* In3Y3Se2S4 (P1): DFT-LDA (remark: doubtful: it includes the strain energy of another functional's geometry) energy of mixing from YInSe2 and YInS2 in the R3m structure 2.044 meV/atom